At the r²SCAN+D3(BJ)-ATM level, the yttrium lutetium oxide Y$_{3}$LuO$_{8}$ in No. 8 shows a mean clamped-ion dielectric constant of 3.898 and an isotropically averaged refractive index n(λ → ∞) of 1.974.